Simulation summary

trirutile Ta2VO6 was studied in r2SCAN, where its crystallographic density D_x equals 8.15 g/cm³, its E_compound − E_competing phases equals -46 meV atom⁻¹ and its crystal binding energy relative to isolated atoms equals 7.15 eV atom⁻¹. Within r2SCAN, Zr3TaN4 [Pm-3m] is found to have a crystallographic density D_x of 9.09 g/cm³, an E_compound − E_competing phases of 121 meV atom⁻¹, a crystal binding energy relative to isolated atoms of 7.21 eV atom⁻¹ and a D(E_F) of 0.36 per eV per atom. Within r²SCANh, BiGa15N16 [Im-3m] is found to have a crystallographic density D_x of 7.83 g/cm³ and an E_compound − E_competing phases of 588 meV atom⁻¹. LiTl [Pm-3m] was studied in r2SCAN, where its crystallographic density D_x equals 8.57 g/cm³, its E_compound − E_competing phases equals -26 meV atom⁻¹, its crystal binding energy relative to isolated atoms equals 2.08 eV atom⁻¹ and its D(E_F) equals 0.33 per eV per atom. Within r²SCAN+rVV10, ScAsTe3 [P21/m] is found to have a crystallographic density D_x of 5.55 g/cm³, an E_compound − E_competing phases of 18 meV atom⁻¹ and a crystal binding energy relative to isolated atoms of 3.66 eV atom⁻¹. Within r2SCAN, DyZrPd6 [Fm-3m] is found to have a crystallographic density D_x of 11.26 g/cm³, an E_compound − E_competing phases of 6 meV atom⁻¹ and a D(E_F) of 0.14 per eV per atom. Ra3Er2O5I2 [I4/mmm] was studied in r2SCAN, where its crystallographic density D_x equals 7.73 g/cm³ and its E_compound − E_competing phases equals 26 meV atom⁻¹. In the lab, Bi4TeS2 (R-3m) shows a density of 8.23 g/cm³ (joséite). Within r²SCAN+D4, Bi4TeS2 [R-3m] is found to have a crystallographic density D_x of 7.97 g/cm³, an E_compound − E_competing phases of 64 meV atom⁻¹ and a D(E_F) of 0.06 per eV per atom. Zn2O(SO4) [C2/m] was studied in r²SCAN+rVV10, where its crystallographic density D_x equals 4.15 g/cm³, its E_compound − E_competing phases equals 25 meV atom⁻¹ and its crystal binding energy relative to isolated atoms equals 4.16 eV atom⁻¹. In the lab, Zn2SnO4 (spinel, Fd-3m) shows a density of 6.393 g/cm³ (X-ray density). Zn2SnO4 [R-3] was studied in r2SCAN, where its crystallographic density D_x equals 5.75 g/cm³, its E_compound − E_competing phases equals 125 meV atom⁻¹ and its crystal binding energy relative to isolated atoms equals 4.12 eV atom⁻¹. Experiment gives Al5C3N (P63mc) a density of 3.039 g/cm³ (X-ray density, X-ray diffraction). Al5C3N [P63mc] was studied in r2SCAN, where its crystallographic density D_x equals 3.03 g/cm³, its E_compound − E_competing phases equals 55 meV atom⁻¹ and its crystal binding energy relative to isolated atoms equals 5.55 eV atom⁻¹. NbMo3B4 [Amm2] was studied in r2SCAN, where its crystallographic density D_x equals 8.33 g/cm³, its E_compound − E_competing phases equals 7 meV atom⁻¹, its crystal binding energy relative to isolated atoms equals 6.59 eV atom⁻¹ and its D(E_F) equals 0.38 per eV per atom. Hf8C4N [R-3m] was studied in r2SCAN, where its crystallographic density D_x equals 12.72 g/cm³, its E_compound − E_competing phases equals 50 meV atom⁻¹, its crystal binding energy relative to isolated atoms equals 7.61 eV atom⁻¹ and its D(E_F) equals 0.41 per eV per atom. GdCl2 [P63/mmc] was studied in r²SCAN+rVV10, where its crystallographic density D_x equals 4.87 g/cm³, its E_compound − E_competing phases equals -15 meV atom⁻¹ and its crystal binding energy relative to isolated atoms equals 4.73 eV atom⁻¹. RuTlSn4 [Cmcm] was studied in r²SCAN+rVV10, where its crystallographic density D_x equals 8.93 g/cm³, its E_compound − E_competing phases equals 165 meV atom⁻¹, its crystal binding energy relative to isolated atoms equals 3.73 eV atom⁻¹ and its D(E_F) equals 0.56 per eV per atom. Within r²SCAN+rVV10, Sc2MoO6 [P321] is found to have a crystallographic density D_x of 4.51 g/cm³, an E_compound − E_competing phases of 6 meV atom⁻¹ and a crystal binding energy relative to isolated atoms of 6.61 eV atom⁻¹. Within r2SCAN, HfTi4B5 [I4/m] is found to have a crystallographic density D_x of 5.81 g/cm³, a crystal binding energy relative to isolated atoms of 5.97 eV atom⁻¹ and a D(E_F) of 0.552 per eV per atom. Within r2SCAN, YCo3Ni2 [P6/mmm] is found to have a crystallographic density D_x of 7.78 g/cm³, an E_compound − E_competing phases of 49 meV atom⁻¹, a crystal binding energy relative to isolated atoms of 4.75 eV atom⁻¹ and a D(E_F) of 0.90 per eV per atom. Within r²SCAN+rVV10, Sr2CuO2Br [R-3m] is found to have a crystallographic density D_x of 4.43 g/cm³, an E_compound − E_competing phases of 22 meV atom⁻¹ and a crystal binding energy relative to isolated atoms of 4.83 eV atom⁻¹. CaAgP [P63/mmc] was studied in r2SCAN, where its crystallographic density D_x equals 4.75 g/cm³, its E_compound − E_competing phases equals 24 meV atom⁻¹ and its crystal binding energy relative to isolated atoms equals 3.63 eV atom⁻¹. Y2OBr2 [P-3m1] was studied in r²SCAN+rVV10, where its crystallographic density D_x equals 5.33 g/cm³, its E_compound − E_competing phases equals 195 meV atom⁻¹, its crystal binding energy relative to isolated atoms equals 5.25 eV atom⁻¹ and its D(E_F) equals 0.08 per eV per atom. Within r2SCAN, DyAg5Al7 [Imm2] is found to have a crystallographic density D_x of 6.53 g/cm³, an E_compound − E_competing phases of 7 meV atom⁻¹ and a D(E_F) of 0.24 per eV per atom. La2Ga4O9 [C2/m] (without spin polarization) was studied in r2SCAN, where its crystallographic density D_x equals 5.87 g/cm³ and its crystal binding energy relative to isolated atoms equals 5.59 eV atom⁻¹. fergusonite HoNbO4 was studied in r²SCAN+rVV10, where its crystallographic density D_x equals 7.43 g/cm³ and its E_compound − E_competing phases equals -122 meV atom⁻¹.